First-principles data

| compound | system | method | Y 4d character of the excess-electron orbital in the relaxed anion [%] | C 2p character of the excess-electron orbital in the relaxed anion [%] | added-electron orbital character not attributable to occupied free-atom shells (geometry-optimized anion) [%] | √⟨r²⟩ of the excess-electron orbital at the anion's equilibrium structure [Å] |
|---|---|---|---|---|---|---|
| gaseous Y(MeCp) | name: (methylcyclopentadienyl)yttrium | ωB97M-V//ωB97X-D3(BJ) | 67 | 16 | 17 | 1.9 |